{"formula": "Sc₃RuIr₂ intermetallic", "sg": "P3̄m1", "xc": "DFT (r2SCAN)", "permittivity at 633 nm (ε1)": -6.2, "permittivity at 633 nm (ε2)": 14}
{"formula": "LaRh3SnB", "sg": "Cmcm", "xc": "DFT (r2SCAN)", "permittivity at 633 nm (ε1)": 4.0, "permittivity at 633 nm (ε2)": 20}
{"formula": "Mg3Cu5", "sg": "Cmmm", "xc": "DFT (r2SCAN)", "permittivity at 633 nm (ε1)": -9.5, "permittivity at 633 nm (ε2)": 8.2}
{"formula": "scandium zinc nitride (Sc₃ZnN)", "sg": "Cmmm", "xc": "DFT (r2SCAN)", "permittivity at 633 nm (ε1)": 6.8, "permittivity at 633 nm (ε2)": 16}
{"formula": "ScRhBi", "sg": "F-43m", "xc": "DFT (r2SCAN)", "permittivity at 633 nm (ε1)": 17, "permittivity at 633 nm (ε2)": 7.3}
{"formula": "CuZn₂Ga intermetallic", "sg": "P4/mmm", "xc": "DFT (r2SCAN)", "permittivity at 633 nm (ε1)": -12, "permittivity at 633 nm (ε2)": 17}
{"formula": "YMgCu₂ intermetallic", "sg": "Fm3̄m", "xc": "DFT (r2SCAN)", "permittivity at 633 nm (ε1)": -8.7, "permittivity at 633 nm (ε2)": 6.1}
{"formula": "Y2Ru3Zn", "sg": "R-3m", "xc": "DFT (r2SCAN)", "permittivity at 633 nm (ε1)": -7.6, "permittivity at 633 nm (ε2)": 24}
{"formula": "La₂AgZn₃In₄ intermetallic", "sg": "P4̄m2", "xc": "DFT (r2SCAN)", "permittivity at 633 nm (ε1)": -3.7, "permittivity at 633 nm (ε2)": 22}
{"formula": "scandium hafnium telluride (Sc₂HfTe₄)", "sg": "C2/m", "xc": "r2SCAN+rVV10", "permittivity at 633 nm (ε1)": 7.4, "permittivity at 633 nm (ε2)": 6.6}
{"formula": "copper manganese thorium oxide (Cu₃Mn₄ThO₁₂)", "sg": "Im3̄", "xc": "r2SCAN+U", "permittivity at 633 nm (ε1)": 3.7, "permittivity at 633 nm (ε2)": 3.0}
{"formula": "Ca₃Mg₇Rh₄ intermetallic", "sg": "C2/m", "xc": "DFT (r2SCAN)", "permittivity at 633 nm (ε1)": -9.2, "permittivity at 633 nm (ε2)": 16}
{"formula": "magnesium iridium boride (MgIr₂B₂)", "sg": "Fddd", "xc": "DFT (r2SCAN)", "permittivity at 633 nm (ε1)": 2.9, "permittivity at 633 nm (ε2)": 19}
{"formula": "Sr₅AgIn₄ intermetallic", "sg": "P4/mmm", "xc": "DFT (r2SCAN)", "permittivity at 633 nm (ε1)": -8.1, "permittivity at 633 nm (ε2)": 9.5}
{"formula": "Ta₂VMn intermetallic", "sg": "P4/mmm", "xc": "DFT (r2SCAN)", "permittivity at 633 nm (ε1)": 5.0, "permittivity at 633 nm (ε2)": 22}
{"formula": "Sc5MgAu6", "sg": "Immm", "xc": "DFT (r2SCAN)", "permittivity at 633 nm (ε1)": -4.0, "permittivity at 633 nm (ε2)": 6.5}